DFT results

When vanadium at the Hf position in monoclinic HfO2 (P2_1/c) (charge +2, spin 1/2, about C1 symmetry, nucleus: Hf with 7 O at 2.01 to 2.29 Å, 2.14 Å from the atom with the most spin) is calculated with PBEsol on HSE06 geometries (remark: hardly checked against measurements for such a metal; a lower, rearranged state exists; the isotropic part lacks core polarization), the isotropic hyperfine coupling constant of ¹⁷⁷Hf is -13.0 MHz and the ¹⁷⁷Hf anisotropic hyperfine parameter b (A∥ = a + 2b) is -0.56 MHz.